Calculated properties

With DFT (r2SCAN), we obtain for the Σ9 (221) symmetric tilt grain boundary about the [1-10] axis in CsCl-type NiAl with Ru in place of Al (areal solute density 1.35 atoms/nm²) (remark: not checked against measurements; a lower structure may exist) a most-stable-site segregation energy, bulk NiAl same-site reference, negative when bound of -0.97 eV.